Crystal, Symmetry, Theory, Remark, Energy of mixing from BiAsSe2Te and BiAsSe2S in the R-3m structure [meV/atom]
Bi2As2Se4TeS, P2/m, r2SCAN+D3(BJ), doubtful: it includes the strain energy of another functional's geometry, 10.92
Bi4As4Se8Te3S, Pm, SCAN0, doubtful: it includes the strain energy of another functional's geometry, -4.481